Computed values

Crystal	Symmetry	Case	Functional	Remark	Result
cubic BaLa₃Pd	Pm-3m	-	mBEEF	-	density of states within about 0.2 eV of the Fermi level 2.215 states/eV per atom
orthorhombic Hf₂WN₃	Immm	keeping the Hf₂CrN₃ lattice	SCAN	-	density of states within about 0.2 eV of the Fermi level 0.302 states/eV per atom
trigonal Cu₂GaAl₂	P-3m1	-	HSE06 hybrid DFT	-	density of states within about 0.2 eV of the Fermi level 0.247 states/eV per atom
hexagonal HfC₂	P6/mmm	-	WC	-	density of states within about 0.2 eV of the Fermi level 0.285 states/eV per atom; mean Fermi velocity 8.659 10⁵ m/s
monoclinic AgBSe₂	C2/m	-	HISS	-	density of states within about 0.2 eV of the Fermi level 0.235 states/eV per atom
tetragonal Ni₂CuIn	P4/mmm	-	DFT (PBEsol)	-	density of states within about 0.2 eV of the Fermi level 0.346 states/eV per atom; shear modulus (Hill average) 71.58 GPa; Young's modulus (Hill average) 187.8 GPa; Drude plasma energy (mean over directions) 4.392 eV; Drude plasma energy (in the basal plane) 3.799 eV; Drude plasma energy (along c) 5.386 eV
ScZrCoZn	P4mm	-	PBEsol+SOC	-	density of states within about 0.2 eV of the Fermi level 0.810 states/eV per atom; largest spin moment on one atom 0.803 μB; largest orbital moment on one atom, in size 0.040 μB
tetragonal SrMgZn₃	I-4m2	-	rSCAN	-	density of states within about 0.2 eV of the Fermi level 0.530 states/eV per atom
orthorhombic Au₅Tl	Cmmm	-	PBEsol+SOC	-	density of states within about 0.2 eV of the Fermi level 0.321 states/eV per atom
tetragonal Ir₅Cd	P4/mmm	keeping the Pt₅Cd lattice	DFT-LDA	-	density of states within about 0.2 eV of the Fermi level 1.030 states/eV per atom
TiNb2Si6	C222	-	r2SCAN meta-GGA	-	density of states within about 0.2 eV of the Fermi level 0.242 states/eV per atom
cubic CuPd₂In	Fm-3m	keeping the HfPd₂In lattice	optB88-vdW	-	density of states within about 0.2 eV of the Fermi level 0.446 states/eV per atom; mean Fermi velocity 7.747 10⁵ m/s
orthorhombic CaZn₂AlSi	Imm2	-	optB86b-vdW	-	density of states within about 0.2 eV of the Fermi level 0.200 states/eV per atom
cubic HfWCu₄	F-43m	-	HSE03	-	density of states within about 0.2 eV of the Fermi level 0.543 states/eV per atom; spin polarisation near the Fermi level -24.30 %; largest spin moment on one atom 1.847 μB
trigonal SnGe₅	P3m1	-	revTPSS	-	density of states within about 0.2 eV of the Fermi level 0.046 states/eV per atom
orthorhombic HfAl₅	Cmmm	under uniaxial strain of +2% in the [001] direction, other dimensions fixed	WC+SOC	-	density of states within about 0.2 eV of the Fermi level 0.541 states/eV per atom
MnIr	Pmma	-	HSE06 hybrid DFT	not the ground state; doubtful	density of states within about 0.2 eV of the Fermi level 0.530 states/eV per atom; mean Fermi velocity 5.332 10⁵ m/s
BaAg2GaS4	I-42m	-	HISS	-	density of states within about 0.2 eV of the Fermi level 0.341 states/eV per atom
monoclinic Ta₂Li	P2₁/m	keeping the Ta₂Cu lattice	DFT-LDA	-	density of states within about 0.2 eV of the Fermi level 0.994 states/eV per atom
trigonal Pt₃In₂Cu	P-3m1	-	DFT (PBEsol)	-	density of states within about 0.2 eV of the Fermi level 0.430 states/eV per atom; Drude plasma energy (mean over directions) 5.530 eV; Drude plasma energy (in the basal plane) 5.419 eV; Drude plasma energy (along c) 5.745 eV; resistivity times mean free path, ρλ (mean over directions) 12.06 10⁻¹⁶ Ω m²; resistivity times mean free path, ρλ (in the basal plane) 11.60 10⁻¹⁶ Ω m²
α-Sn	Fd-3m	+1.6% uniaxial strain along [001], other dimensions held	LDA+SOC	-	density of states within about 0.2 eV of the Fermi level 0.096 states/eV per atom
tetragonal Co₄Zn	I4/m	at 4 gigapascals	DFT (PBEsol)	-	density of states within about 0.2 eV of the Fermi level 1.125 states/eV per atom; spin polarisation near the Fermi level -65.34 %; largest spin moment on one atom 1.515 μB
orthorhombic InAl	Cmcm	-	DFT (PBEsol)	doubtful	density of states within about 0.2 eV of the Fermi level 0.396 states/eV per atom
ScTiV2P2	I4mm	on the lattice of ScZrV2P2	AM05	-	density of states within about 0.2 eV of the Fermi level 0.438 states/eV per atom